Task: estimate the GGA-PBEsol result for the (100) surface of PtNi4 [C2/m] (3.6 Å film).
Answer: net spin moment 0.64 μB per atom